First-principles data

orthorhombic MnRu₃ [Pmmn]
functional: PET-OMat-S (machine-learned potential)
volume: 13 Å3/atom

Mo4Mn5CrFe2 [C2/m]
functional: PET-OMat-S (machine-learned potential)
remark: doubtful: the cell and its end members may not have kept one structure
ΔE_mix vs. R3̄m Mo₂Cr₃Fe and R3̄m Mo₂Mn₃Fe: -6.659 meV atom⁻¹

AlB2-type YB₂
functional: rev-vdW-DF2
average DOS within approximately ±0.4 eV of the Fermi level: 0.338 states/eV per atom

trigonal HfMoAs [P31m], neutral Oᵢ, supercell size: 27 atoms, reference: pure elements
functional: r²SCAN+D3(BJ)
energy of formation: -1.6 eV

rhombohedral Cs₂SnHgBr₆(101̄0) [R3̄], slab thickness = 9.2 Å
functional: HISS
remark: doubtful: the cells may differ in a second way, such as a distortion that only some of them made, so their differences needn't come from the stated change
computed min. direct gap: 3.480 eV

trigonal ordered GaTe₀.₃₇₅Se₀.₆₂₅ [P3m1]
functional: MACE-MPA-0+D3(BJ) (machine-learned potential)
elastic constant C44: 13.49 GPa
VRH Poisson's ratio: 0.257

rhombohedral Li₂CaMgBr₆ [R3]
functional: sX-LDA
computed VBM–CBM gap: 5.0 eV

trigonal MgY₂Rh₃(101̄0) [P3̄m1], slab thickness = 4.0 Å
functional: HISS
vacuum work function: 3.0 eV

monoclinic Pb₂CdO₂I₂ [C2/m]
functional: rVV10
remark: without LO-TO splitting
highest Γ-point phonon frequency: 414 1/cm

monoclinic ordered Hf₀.₅Zr₀.₅IrNi [Pm]
functional: r²SCAN+rVV10
average DOS within approximately ±0.4 eV of the Fermi level: 0.693 states/eV per atom
ΔE_mix vs. Cmcm HfIrNi and Cmcm ZrIrNi: 0.886 meV atom⁻¹

orthorhombic BaLaGeSn [Amm2]
functional: PBEsol
average DOS within approximately ±0.4 eV of the Fermi level: 0.777 states/eV per atom

tetragonal ordered Mg₀.₅Zn₀.₅Se(110) [I4̄2d], slab thickness = 4.1 Å
functional: r²SCAN
E_surf: 0.4 J/m2